Formula & Symmetry & System & Functional & Substitution energy [eV] \\
\hline
WMoS3Se & R3m & As at the Se position (As_Se), 1 in every 4, with -1.5% equibiaxial strain parallel to (0001) in the ordered crystal's frame & rev-vdW-DF2 & 1.56 \\
KHgAs & P6_3/mmc & Al at the Hg position (Al_Hg), site fraction 1/8 & r2SCAN & 0.16 \\